CuSbPCl in P3m1 by PBE+D3(BJ) => lowest optical-branch frequency at the BZ center (negative for an imaginary mode) 40.21 cm⁻¹
Ba<sub>2</sub>SrZr<sub>3</sub>O<sub>9</sub> in Pmm2 by MACE-MPA-0 (machine-learned potential) => lowest optical-branch frequency at the BZ center (negative for an imaginary mode) 51.47 cm⁻¹
spinel zirconium(IV) nitride by DFT-PBEsol => lowest optical-branch frequency at the BZ center (negative for an imaginary mode) 79.64 cm⁻¹, birefringence n<sub>∥</sub> − n<sub>⊥</sub> relative to the optic axis 0.000
WSeTe, sheet, +2.4% in-plane biaxial strain by DFT (LDA) => lowest optical-branch frequency at the BZ center (negative for an imaginary mode) 141.0 cm⁻¹
Pb6HgZnSe8 in P2/m by MACE-MPA-0 (machine-learned potential) => lowest optical-branch frequency at the BZ center (negative for an imaginary mode) -50.83 cm⁻¹
tetragonal strontium magnesium tungstate, (001) plane strained biaxially by -3%, remaining dimensions unchanged by DFT-PBE => lowest optical-branch frequency at the BZ center (negative for an imaginary mode) 82.61 cm⁻¹, mean electronic dielectric constant ε<sub>∞</sub> 4.393, isotropically averaged refractive index n(λ → ∞) 2.096, birefringence n<sub>∥</sub> − n<sub>⊥</sub> relative to the optic axis 0.021
LiAuO in Cmme by DFT-PBEsol => lowest optical-branch frequency at the BZ center (negative for an imaginary mode) -40.26 cm⁻¹
tetragonal lead(II) oxide, (001) in-plane biaxial strain of -1% by rev-vdW-DF2 => lowest optical-branch frequency at the BZ center (negative for an imaginary mode) 82.18 cm⁻¹
Ga<sub>2</sub>AlPSb<sub>2</sub> in P3m1 by PET-OMat-S (machine-learned potential) => lowest optical-branch frequency at the BZ center (negative for an imaginary mode) 41.26 cm⁻¹
Al<sub>4</sub>PAs<sub>2</sub>Sb in Pm, (010) plane strained biaxially by -2.25%, remaining dimensions unchanged by DFT-PBEsol => lowest optical-branch frequency at the BZ center (negative for an imaginary mode) 40.38 cm⁻¹
YScInN3 in Imm2 by PET-OMat-S (machine-learned potential) => lowest optical-branch frequency at the BZ center (negative for an imaginary mode) 116.6 cm⁻¹
Pb<sub>2</sub>ZrHfO<sub>6</sub> in Pmm2 by SevenNet-0 (machine-learned potential) => lowest optical-branch frequency at the BZ center (negative for an imaginary mode) -51.65 cm⁻¹
Fe<sub>2</sub>Ag<sub>3</sub>Cu<sub>2</sub>Ga in Pmmm by PET-OMat-S (machine-learned potential) => lowest optical-branch frequency at the BZ center (negative for an imaginary mode) 71.39 cm⁻¹
Ag<sub>2</sub>PbAsI in P3m1 by SCAN => lowest optical-branch frequency at the BZ center (negative for an imaginary mode) -47.40 cm⁻¹
ScAlN<sub>2</sub> in R3m by DFT-PBE => lowest optical-branch frequency at the BZ center (negative for an imaginary mode) 165.3 cm⁻¹, mean electronic dielectric constant ε<sub>∞</sub> 5.966, isotropically averaged refractive index n(λ → ∞) 2.442, birefringence n<sub>∥</sub> − n<sub>⊥</sub> relative to the optic axis -0.062
HfZrTi2N4 in Pmmm, +1.6% biaxial strain in the (010) plane by MACE-MPA-0 (machine-learned potential) => lowest optical-branch frequency at the BZ center (negative for an imaginary mode) 47.64 cm⁻¹